Calculated properties

When SrPt4Si4 (I422) is calculated with DFT (r2SCAN), the magnetic moment is 0.00 μB/atom.
We ran DFT (r2SCAN) on HfCo3 (Pm-3m) and found that its magnetic moment is 0.70 μB/atom. Experimentally, HfCo3 (C15, Fd-3m) has a saturation moment per atom of 0.09 μB.
We ran r²SCAN+rVV10 on NiAs-type CrSe (P63/mmc) and found that its magnetic moment is 2.00 μB/atom.
We ran r²SCAN+rVV10 on Sb2TeI (R-3m) and found that its magnetic moment is 0.00 μB/atom.